First-principles data

orthorhombic SnGeO$_{4}$ (Pmn2$_{1}$), Bi-on-Ge substitution, sublattice concentration 1/4 by PBE → lattice parameter a 3.164 Å, lattice constant b 9.531 Å, lattice constant c 4.718 Å, mean dopant-site bond length (CN = 6) 2.187 Å, lattice volume change on a per-atom basis 6.810 %
tetragonal V$_{2}$CN (P4/mmm) by PBE → lattice parameter a 2.922 Å, lattice constant c 4.148 Å
cubic K$_{4}$I$_{3}$Cl (Pm-3m), Se-on-Cl substitution, sublattice concentration 1/4 by PBE → lattice parameter a 7.051 Å, mean dopant-site bond length (CN = 6) 3.664 Å, lattice volume change on a per-atom basis 0.735 %
InGaS2 (P-6m2), Cd substituting for In, 1 in 8 by PBE+D3(BJ) → lattice parameter a 3.747 Å, lattice constant c 15.43 Å, mean dopant-site bond length (CN = 4) 2.576 Å, lattice volume change on a per-atom basis -1.247 %
trigonal W$_{3}$MoS$_{7}$Se (P3m1) by PBE+D3(BJ) → lattice parameter a 3.166 Å, lattice constant c 24.39 Å
Y2GaVO7 (Cm) by PBEsol → lattice parameter a 6.878 Å, lattice constant b 9.235 Å, lattice constant c 5.054 Å
AlB2-type lutetium disilicide by PBE → lattice parameter a 4.085 Å, lattice constant c 3.782 Å [experiment: a = 3.745, c = 4.05 Å (AlB2 type)]
tetragonal CoNiAl$_{2}$ (P4/mmm), Au-on-Ni substitution, doped with 25% gold by PBE → lattice parameter a 2.924 Å, lattice constant c 5.817 Å, mean dopant-site bond length (CN = 8) 2.643 Å, lattice volume change on a per-atom basis 4.523 %
niccolite (nickel monoarsenide) by PBEsol → lattice parameter a 3.601 Å, lattice constant c 4.951 Å, theoretical density 7.983 g/cc, mean distance to the closest neighbouring atom 2.419 Å, smallest interatomic separation 2.419 Å [experiment: a = 3.619, c = 5.035 Å (NiAs type), density 7.776 g/cm³ (niccolite, 298 K, X-ray diffraction)]
rhombohedral In$_{2}$TeSe (R3m), at a (0001) biaxial strain of -4.5%, indices referred to the ordered structure's axes by PBE+D3(BJ) → lattice parameter a 3.995 Å, lattice constant c 26.23 Å
orthorhombic Sb$_{3}$O$_{7}$F (Cmmm) by PBE → lattice parameter a 6.507 Å, lattice constant b 10.98 Å, lattice constant c 3.832 Å, theoretical density 6.018 g/cc, mean distance to the closest neighbouring atom 1.984 Å, mean nearest-neighbour (NN) distance of antimony for a coordination number of 6 2.029 Å
orthorhombic nickel(II) aluminate (NiAl$_{2}$O$_{4}$) (Fddd) by PBEsol → lattice parameter a 8.068 Å, lattice constant b 8.069 Å, lattice constant c 8.069 Å
A-site-ordered perovskite SrCu$_{3}$Sn$_{4}$O$_{12}$, Ag-on-Cu substitution, sublattice concentration 1/6 by PBE → lattice parameter a 7.838 Å, lattice volume change on a per-atom basis 1.385 %
tetragonal NaLiAsPN$_{4}$ (I-4), O-on-N substitution, sublattice concentration 1/16 by PBEsol → lattice parameter a 4.971 Å, lattice constant c 7.138 Å, mean dopant-site bond length (CN = 2) 1.758 Å, lattice volume change on a per-atom basis 1.174 %
trigonal PbGeCl$_{6}$ (P312) by PBE+D3(BJ) → lattice parameter a 6.828 Å, lattice constant c 6.010 Å, theoretical density 3.370 g/cc, mean distance to the closest neighbouring atom 2.402 Å, mean nearest-neighbour (NN) distance of germanium for a coordination number of 6 2.332 Å
chalcopyrite copper thiogallate (I-42d) by PBEsol → lattice parameter a 5.280 Å, lattice constant c 10.48 Å [experiment: a = 5.35, c = 10.46 Å (chalcopyrite, 298 K)]
rhombohedral FePdSi$_{4}$ (R-3m), Ni-on-Pd substitution, sublattice concentration 1/4 by r2SCAN → lattice parameter a 3.861 Å, lattice constant c 19.09 Å, mean dopant-site bond length (CN = 8) 2.343 Å, lattice volume change on a per-atom basis -3.288 %
Pb2SnSe3 (I4/mmm) by r2SCAN → lattice parameter a 4.335 Å, lattice constant c 18.39 Å, theoretical density 7.402 g/cc, mean distance to the closest neighbouring atom 3.034 Å, smallest interatomic separation 3.011 Å
MgCd (P3m1), Li substituting for Mg (site 2 of 3), 8.33% Li by PBE → lattice parameter a 3.243 Å, lattice constant c 14.61 Å, mean dopant-site bond length (CN = 12) 3.148 Å, lattice volume change on a per-atom basis -0.921 %
rhombohedral graphite (carbon) by rVV10 → lattice parameter a 2.470 Å, theoretical density 2.247 g/cc, mean distance to the closest neighbouring atom 1.426 Å, mean interlayer distance 3.360 Å [experiment: a = 2.461, c = 10.072 Å (rhombohedral graphite); C (phase not stated): density 3.52 g/cm³ (single crystal, 298 K, listed as crystal)]
NbPt2Si3 (Pmc21) by r2SCAN → lattice parameter a 3.555 Å, lattice constant b 9.363 Å, lattice constant c 5.520 Å
Ta2Nb3CN4 (Cm) by PBEsol → lattice parameter a 7.655 Å, lattice constant b 2.950 Å, lattice constant c 9.980 Å
rhombohedral Ag$_{2}$Cu$_{2}$Al (R3m) by PBEsol → lattice parameter a 2.785 Å, lattice constant c 32.05 Å
orthorhombic Ti$_{8}$CN$_{3}$ (Cmmm), O-on-N substitution (site 2 of 2), sublattice concentration 1/6 by PBEsol → lattice parameter a 6.957 Å, lattice constant b 6.964 Å, lattice constant c 6.051 Å, mean dopant-site bond length (CN = 6) 2.071 Å, lattice volume change on a per-atom basis -0.137 %